First-principles data

compound  symmetry  system  method  remark  result
lithium metatantalate (LiTaO3)  R3c, no. 161  LiNbO3-type structure, in tension along [10-1-1], other stresses relaxed  RPBE  not checked against measurements  engineering strain at the peak of the tensile stress–strain curve 6.2 %
ordered Hf0.5Zr0.5O2  Pc, no. 7  platinum substitutional on hafnium (Pt_Hf), polar orthorhombic phase, Hf and Zr in alternate (001) planes, charge 0, atom: O with 1 Pt at 2.00 Å and 2 Zr at 2.04 to 2.21 Å, 2.0 Å from the defect  HSE06 ΔSCF on r²SCAN geometries  such values missed their lab check  O 1s core-level shift relative to the same site in the perfect crystal 0.50 eV; O 1s binding energy minus its site-averaged value in the defect-free lattice 0.26 eV
Co  P63/mmc  cleavage through a sheet of interstitial H in the (0001) plane, 9.56 H per nm² or 1 per 2 primitive cells of the plane, neutral cell, cut between atomic planes 1.98 Å apart, with H in the crystal before cleaving  DFT (PBEsol)  -  q_Bader(H) -0.26 e; shortest H-Co interatomic distance 1.775 Å; local magnetic moment on H 0.02 μB; sheet-normal dilatation 0.09 Å
W  Im-3m  free-standing 4.04 nm thick (110) film, 18 atomic layers, 300 K, current along [1-1-1]  PBEsol + non-self-consistent spin-orbit coupling on rescaled r²SCAN geometries  not checked against measurements  ballistic conductance per unit width 47.1 G₀/nm; G_ballistic/A 0.908 ×10¹⁵ S/m²; ballistic conductance per unit area relative to bulk 1.04; electrical conductivity normalized to the bulk value for the same constant relaxation time 0.923
indium atom replacing sulfur in a free-standing 2H-MoS2 monolayer  -  -  r²SCAN+rVV10 + spin-orbit coupling  such values missed their lab check  charge-state transition level (1+/0) referenced to the VBM 0.48 eV; charge-state transition level (1+/0) under the CBM 1.25 eV; vacuum-referenced (+1/0) charge transition level -5.65 eV; charge-state transition level (0/1-) referenced to the VBM 1.48 eV; charge-state transition level (0/1-) under the CBM 0.25 eV; vacuum-referenced (0/-1) charge transition level -4.65 eV
adsorbate-free Ru(0001) surface  -  ordered monolayer of the phosphonic acid C8H19O3P (R-PO(OH)2 → RPO3H* + ½ H2, R = octyl), 3.97 molecules per nm², 1 per cell  optB88-vdW on rev-vdW-DF2 geometries  not checked against measurements; noisy by about 0.05 eV  surface work function prior to functionalisation 5.32 eV
H2F3⁻-induced Ge–Ge cleavage of Ge(GeH3)(OH)2-GeH3 in water (cluster model for Ge)  -  3 further explicit waters, etchant at 1 mol/L, associative path  LC-ωPBE-D3(BJ)/SMD//B3LYP-D4  this method missed its lab check  relative free energy of the product complex (PC) at 25 °C, with the sum of the isolated reactants set to zero 4.1 kJ/mol
second transition state in the aqueous cleavage of the Si-Si bond of SiH(OH)2-SiH3 (a cluster model of silicon) by water  -  3 further explicit waters, in pure water, direct path with no adduct; at this point: 2 H transfers  ωB97M-V/SMD//B3LYP-D4  -  IAO atomic charge at the Si centre 1.68 e; IAO charge on the leaving Si -0.14 e
amorphous In-Zn mixed oxide with a molar In-to-Zn ratio of 1:1  -  O atom (bonded to 2 In and 2 Zn; 2.73 Å from the defect) at interstitial H (charge -1; as H on metal; nearest metals Zn at 1.7 Å, In at 1.8 Å, Zn at 2.7 Å, Zn at 2.8 Å and Zn at 2.8 Å)  DFT (r2SCAN)  such values missed their lab check; a learned potential made the glass; usually not the lowest form at this charge  C_Q(¹⁷O) 2.86 MHz; quadrupolar asymmetry parameter ηQ 0.51
amorphous InGaZnO4 of low density (5.53 g/cm³)  -  H atom (neighbours In at 1.81 Å (which has 4 O), In at 2.08 Å (4 O); nearest O at 2.61 and 2.72 Å) at an O vacancy holding one H (charge +1; as H on metal; the missing O was bonded to 2 In and 1 Zn; nearest metals In at 1.9 Å, In at 2.0 Å, In at 3.2 Å, Zn at 3.4 Å and In at 3.4 Å)  LAK on r²SCAN geometries  such values missed their lab check, which had only other elements; a learned potential made the glass; includes a lasting rearrangement of the glass  electric quadrupole coupling constant C_Q of the ²H nucleus 0.063 MHz; quadrupolar asymmetry parameter ηQ 0.18
phosphosilicate glass with one P to eight Si (modelled as Si32P4O74)  -  one CO2 molecule, at one cell's lowest site, centred 2.86 Å from the nearest atom of the undisturbed glass, closest contact C to O 2.83 Å, at rest  r²SCAN+rVV10  the glass is a bond-switching model  7th highest harmonic normal-mode frequency of the gas species with the glass network fixed 80 cm^-1; 8th highest harmonic normal-mode frequency of the gas species with the glass network fixed 80 cm^-1; 9th highest harmonic normal-mode frequency of the gas species with the glass network fixed 40 cm^-1
SiH4 on F-functionalized α-cristobalite SiO2(101) (4.9 F per nm²)  -  coverage 0.61 per nm², intact  r²SCAN+rVV10  -  Bader charge on the adsorbate (net, positive for electron loss) 0.02 e; vacuum-level change caused by the adsorbate -0.05 eV
amorphous Ga-Zn oxide (Ga:Zn = 1:2)  -  Zn atom (bonded to 4 O; to 5 O without the defect; 2.23 Å from the defect) at an O vacancy (charge 0; the missing O was bonded to 1 Ga and 2 Zn; nearest metals Zn at 1.4 Å, Ga at 1.5 Å, Zn at 2.2 Å, Ga at 3.2 Å and Ga at 3.5 Å)  LAK on r²SCAN geometries  such values missed their lab check; a learned potential made the glass  electric quadrupole interaction constant C_Q(⁶⁷Zn) 47.8 MHz
52.2°-misoriented bicrystal of CsCl-type RhAl with Al replaced by Rh at the asymmetric Σ75 (3 -4 0)/(2 -11 10) interface  -  lowest arrangement found, 6.01 antisite atoms per nm²  RPBE  not checked against measurements; a lower structure may exist  per-antisite average segregation energy relative to a bulk RhAl substitutional site (negative values favour segregation) -0.78 eV
CH2OH* dissociation to CHOH* + H* on the CoSi2(110) surface exposing both Co and Si  -  -  optB88-vdW//rev-vdW-DF2  not checked against measurements  reaction energy with each species adsorbed separately 0.35 eV
amorphous In-Ga mixed oxide with a molar In-to-Ga ratio of 1:5  -  Ga atom (bonded to 5 O at 1.87 to 1.95 Å), defect-free, quenched sample 2  r²SCAN with semicore states  such values missed their lab check; a learned potential made the glass  NQCC C_Q for Ga-71 8.2 MHz
Ba-doped SrTiO3 perovskite (3 Ba replacing Sr per 4 f.u.)  -  lowest arrangement found, (111) film at -2% biaxial strain, space group Pm, pseudocubic axes a ≤ b ≤ c  DFT (PBEsol)  the same calculation in r2SCAN+rVV10 missed its lab check; functionals disagree on how polar it is; for one orientation of the dopants; the cell is polar, so this may be a frozen ferroelectric's response; r2SCAN+rVV10 missed a lab check of how strain shifts anatase's soft mode; omits the quantum motion that keeps real SrTiO3 non-polar  soft-mode frequency ωs in the a direction 141 cm^-1; frequency of the b-polarised soft phonon 158 cm^-1; soft phonon frequency for polarization along c 158 cm^-1; a-axis soft-mode contribution normalized to the a-axis ionic dielectric constant 0.16; relative contribution of the soft mode to the lattice dielectric constant along b 0.12; relative contribution of the soft mode to the lattice dielectric constant along c 0.12
OH-terminated amorphous HfO2 (6.7 OH nm⁻²)  -  tetrakis(dimethylamido)hafnium adsorbed on a full inhibitor layer of ethanethiol (bound by EtSH + OH* → C2H5S* + H2O; 3.3 per nm²), less one molecule per cell,, 1.19 nm² cell, gas at 10 Pa  transition-state theory on ωB97M-V//r²SCAN+rVV10  not checked against measurements; one patch of a glass that a learned potential made; with estimated vibrations  log10 of the equilibrium fractional coverage by the intact molecule at 250 °C, ignoring reactions -3.2
Co on the Ni site at the (110) twin boundary in MnP-type NiSi  -  1.47 solute atoms per nm²  PBEsol + Landauer transport  the same calculation in r2SCAN missed its lab check on pure metals' clean boundaries; the solute hardly binds there; the solute's site lies off the boundary plane; may not be converged  solute contribution to the specific grain boundary resistance -0.010 fΩ m²; Sharvin-corrected specific resistance 1.13 fΩ m²; mean reflection coefficient for electrons 41.2 %; ballistic Landauer conductance per unit area 0.3631 ×10¹⁵ S/m²
wurtzite aluminium nitride  P6_3mc, no. 186  interstitial nickel atom (Ni_i), in the lowest form on its migration path  DFT (PBEsol)  not checked against measurements  charge-state +2 relaxation volume, Fermi level pinned to the valence band edge 8.2 Å3; defect relaxation volume in charge state +2 at EF = E_CBM 21.4 Å3
gas-phase dissociation MoO2Cl(OiPr) → MoOCl(OiPr) + O  -  -  PBE0-D3(BJ)//ωB97X-D3(BJ)  not checked against measurements  D_0 6.14 eV
w-GaN:Lu with Lu at 16.7% of cation sites  -  stress-free, one quasi-random Ga40Lu8N48 cell  DFT (r2SCAN)  not checked against measurements  lattice constant a 3.272 Å; c-axis length 5.243 Å
zinc-blende SiGe  F-43m  interstitial Fe, an ordered alloy, charge +1, spin 3/2, about C3v symmetry, nucleus: Fe with 4 Si at 2.45 to 2.50 Å and 6 Ge at 2.77 to 2.85 Å, part of the defect and with the most spin  DD-PBE0 on HSE06 geometries  -  Voronoi spin population of the atom 2.565 electrons
In-Ga-Zn oxide (amorphous, 1:2:1 metal atomic ratio)  -  99 O atoms, defect-free, quenched sample 3  r²SCAN with semicore states  such values missed their lab check; a learned potential made the glass  all-site mean magnitude of C_Q (e²qQ/h) for ¹⁷O 4.03 MHz; mean absolute ¹⁷O quadrupolar coupling constant C_Q over the 61 sites coordinated by 3 metal atoms 4.90 MHz; mean absolute ¹⁷O quadrupolar coupling constant C_Q over the 38 sites coordinated by 4 metal atoms 2.64 MHz